{"formula": "monoclinic Co2Cu5 (100)", "sg": "C2/m, No. 12", "case": "4.1 Å slab", "xc": "optPBE-vdW", "magnetic moment [μB per atom]": 0.49}
{"formula": "cubic CrFeCoGa (110)", "sg": "F-43m, No. 216", "case": "6.0 Å slab", "xc": "PBEsol", "remark": "doubtful", "magnetic moment [μB per atom]": 0.29}